{"compound": "SiSbTe₃", "space_group": "#148", "method": "optPBE-vdW", "incompressibility [GPa]": 20}